DFT results

1. polar o-phase (Pca21) HfO2 (111) film with 5 layers of metal ions and vacuum on both sides, polar c axis, 1×2 supercell, 3 OH⁻ adsorbed on the positive surface and as many H⁺ on the negative surface per 90 Å² cell: r²SCAN+rVV10 (remark: not checked against measurements) ECoN in cation layer 1 (numbered from the positive face of the polarization) 5.9, ECoN in cation layer 2 (numbered from the positive face of the polarization) 7.0, ECoN in cation layer 3 (numbered from the positive face of the polarization) 6.8, ECoN in cation layer 4 (numbered from the positive face of the polarization) 6.7, ECoN in cation layer 5 (numbered from the positive face of the polarization) 5.9
2. substrate-free Hf0.5Zr0.5O2 film 6 cation layers thick, cut parallel to the (001) plane of the non-polar Pbcn crystal, indexing cell: 5.0 × 5.7 × 5.2 Å, cation order: alternating Hf/Zr planes, H2O coverage: 2 per 28 Å² cell on each face: r²SCAN+rVV10 (remark: not checked against measurements) ECN of cation layer 1 from each surface, averaged over the two sides 5.8, ECN of cation layer 2 from each surface, averaged over the two sides 5.8, ECN of cation layer 3 from each surface, averaged over the two sides 5.8
3. m-ZrO2 (111) slab in vacuum (P21/c, 5 cation layers), H2O coverage of 6 per 49 Å² on each side: r²SCAN+rVV10 (remark: not checked against measurements) ECN of cation layer 1 from each surface, averaged over the two sides 6.8, ECN of cation layer 2 from each surface, averaged over the two sides 6.6, ECN of cation layer 3 from each surface, averaged over the two sides 6.7